{"compound": "Hf2Zr2AuCu", "space_group": "C2/m, no. 12", "system": "(100) surface, 5.6 Å thin film", "method": "PBE", "vacuum work function [eV]": 3.8}
{"compound": "WGeSi", "space_group": "I4mm, no. 107", "system": "(110) surface, 4.6 Å thin film", "method": "PBEsol", "vacuum work function [eV]": 4.6}
{"compound": "YAl2Si2", "space_group": "P-3m1, no. 164", "system": "(11-20) surface, 10.4 Å thin film", "method": "WC", "vacuum work function [eV]": 4.0}
{"compound": "CoCuAl", "space_group": "F-43m", "system": "(110) surface, 9.8 Å film", "method": "r2SCAN", "remark": "doubtful: the cells may differ in a second way, such as a distortion that only some of them made, so their differences needn't come from the stated change", "vacuum work function [eV]": 4.1}